FeNi$_4$Zn$_3$ [P4/mmm], Pt$_{Ni}$ center (next to 4 Ni and 8 Zn), dopant: Pt, 12.5% by PBEsol → density of states within about 0.4 eV of the Fermi energy 0.565 states/eV per atom, spin polarisation in the vicinity of the Fermi level -27.49 %, net magnetic moment of the simulation cell (spin only) 6.71 Bohr magnetons, maximum local spin moment 2.635 Bohr magnetons